NaPrS2 (R-3m)
functional: r2SCAN meta-GGA
E(VB) − E(VB−1): 0.00 eV

WNi5Cu2 (I4/mmm)
functional: r2SCAN meta-GGA
tungsten 5d occupation number per atom: 5.0
tungsten 5d band centre (filled states only, Fermi level at zero): -3.93 eV
nickel 3d occupation number per atom: 8.8
nickel 3d band centre (filled states only, Fermi level at zero): -2.19 eV
copper 3d occupation number per atom: 9.8
copper 3d band centre (filled states only, Fermi level at zero): -2.82 eV

C15H18N4O2 (P-1)
functional: r²SCAN+rVV10
m*h (8° off [011]): 31 m₀

CuHTe (P-1)
functional: r²SCAN+rVV10
density of electronic states at εF: 0.22 per eV per atom

PdCu4Ag (F-43m)
functional: r2SCAN meta-GGA
C11: 205 GPa
C12: 120 GPa
C44: 63.3 GPa

EuH2SiO4 (I-42d)
functional: r2SCAN meta-GGA
distance between the nearest hydrogen and oxygen atoms: 1.21 angstrom
distance between the nearest silicon and oxygen atoms: 1.64 angstrom
distance between the nearest europium and oxygen atoms: 2.57 angstrom

SmCoGa4 (Cmcm)
functional: r2SCAN meta-GGA
distance between the nearest cobalt and gallium atoms: 2.30 angstrom
nearest-neighbour spacing d(Ga–Ga): 2.54 angstrom
distance between the nearest samarium and gallium atoms: 3.01 angstrom

Pt5B2 (C2/c)
functional: r2SCAN meta-GGA
interband imaginary permittivity ε″ at 0.5 eV: 54
interband imaginary permittivity ε″ at 0.75 eV: 40
interband imaginary permittivity ε″ at 1 eV: 32
interband imaginary permittivity ε″ at 1.25 eV: 23
interband imaginary permittivity ε″ at 1.5 eV: 20
interband imaginary permittivity ε″ at 2 eV: 16

C22H22MnN8O6S2 (P-1)
functional: r²SCAN+rVV10
VB1–VB2 splitting in the spin channel of the VBM: 0.82 eV
magnitude of the VBM offset between spin channels: 1.81 eV

K2CrOF5 (Cmcm)
functional: r²SCAN+U
distance between the nearest chromium and oxygen atoms: 1.57 angstrom
distance between the nearest chromium and fluorine atoms: 1.84 angstrom
distance between the nearest potassium and fluorine atoms: 2.78 angstrom

K3Ca2NpSe6 (C2/m)
functional: r²SCAN+rVV10
main component Vzz of the EFG tensor at Ca: 0.61 ×10²¹ V/m²
Ca quadrupolar asymmetry parameter ηQ: 0.17
absolute value of the nuclear quadrupole coupling constant of calcium: 0.600 MHz
position of the highest-frequency peak in the calcium NQR spectrum: 0.128 MHz

Sc2CoRu5B2 (P4/mbm)
functional: r2SCAN meta-GGA
ρλ along the worst axis: 40.6 ×10⁻¹⁶ Ω m²